Computed values

cubic Pu₃CaTl₄O₁₂ (Im-3m, No. 229) | r²SCAN+U | mean Bader basin volume V_Bader of Tl: 25.2 Å3 | mean Bader basin volume V_Bader of Ca: 12.2 Å3 | mean Bader basin volume V_Bader of Pu: 13.6 Å3 | mean Bader basin volume V_Bader of O: 13.8 Å3
Cs2ThBr8 (C2/m) | r²SCAN+rVV10 | mean Bader basin volume V_Bader of Cs: 39.1 Å3 | mean Bader basin volume V_Bader of Th: 21.4 Å3 | mean Bader basin volume V_Bader of Br: 41.1 Å3
cubic GaZnCuMn (F-43m, No. 216) | r²SCAN | mean Bader basin volume V_Bader of Mn: 12.3 Å3 | mean Bader basin volume V_Bader of Cu: 13.2 Å3 | mean Bader basin volume V_Bader of Zn: 13.4 Å3 | mean Bader basin volume V_Bader of Ga: 15.2 Å3
orthorhombic AuAg₅Sc₆ (Cmmm, No. 65) | r²SCAN | mean Bader basin volume V_Bader of Sc: 11.9 Å3 | mean Bader basin volume V_Bader of Ag: 27.1 Å3 | mean Bader basin volume V_Bader of Au: 30.7 Å3
trigonal AgRhSr₆ (P-31c, No. 163) | r²SCAN | mean Bader basin volume V_Bader of Sr: 36.4 Å3 | mean Bader basin volume V_Bader of Rh: 69.2 Å3 | mean Bader basin volume V_Bader of Ag: 66.8 Å3
orthorhombic Pd₄Ni₂As₃ (Amm2, No. 38) | r²SCAN | mean Bader basin volume V_Bader of Ni: 11.0 Å3 | mean Bader basin volume V_Bader of Pd: 15.7 Å3 | mean Bader basin volume V_Bader of As: 15.0 Å3
monoclinic Ag₂Cu₄La₃ (C2/m, No. 12) | r²SCAN | mean Bader basin volume V_Bader of La: 23.1 Å3 | mean Bader basin volume V_Bader of Cu: 20.0 Å3 | mean Bader basin volume V_Bader of Ag: 24.8 Å3
monoclinic FeBiO₃ (C2/c, No. 15) | r²SCAN+U | mean Bader basin volume V_Bader of Bi: 17.8 Å3 | mean Bader basin volume V_Bader of Fe: 7.6 Å3 | mean Bader basin volume V_Bader of O: 12.2 Å3